Computed values

Q: What does ωB97X-D3(BJ) give for the bimolecular gas-phase exchange TiH<sub>2</sub>Cl<sub>2</sub> + AlH<sub>3</sub> → TiH<sub>3</sub>Cl + AlH<sub>2</sub>Cl?
A: The internuclear separation of the reacting Ti–Cl bond in the first reactant is 2.16 Å, the Mayer bond order of the first reactant's reacting titanium–chlorine bond is 1.14, the Hirshfeld charge of Ti in the first reactant is 0.48 e, the Al–H bond length (reacting bond, second reactant) is 1.59 Å, the second-reactant Mayer bond order for the Al–H bond that undergoes reaction is 0.95 and the Al Hirshfeld charge (reactant 2) is 0.49 e.

Q: What does ωB97X-D3(BJ) give for the gas-phase ligand exchange Ti(N(CH3)2)2Cl2 + SiH2Cl2 → Ti(N(CH3)2)Cl3 + SiH2ClN(CH3)2?
A: The distance between the newly bonded Ti and Cl atoms in the first product is 2.20 Å, the Mayer bond order (MBO) of the newly formed Ti–Cl bond in the first product is 1.08, the Hirshfeld charge q(Ti) in the first product is 0.43 e, the Si–N internuclear separation for the new bond in the second-listed product is 1.70 Å, the Si–N Mayer bond order in the second product (new bond) is 1.21 and the q(Si) (Hirshfeld, second product) is 0.36 e.

Task: estimate the r²SCAN result for the Ti-Cl pair (Ti on Ru's site and Cl off-centre on a vacant Ru site) in Ru (space group P63/mmc) (96-site supercell).
Answer: distance between the titanium and chlorine atoms in the most energetically favorable arrangement found 2.30 Å